We ran DFT-r2SCAN on wurtz-stannite GaCd2AgS4 and found that its high-frequency dielectric constant ε∞ (r2SCAN) is 5.72.